With r²SCANh, we obtain for Li4Ta7PoO22 in P1 a calculated energy band gap of 1.50 eV.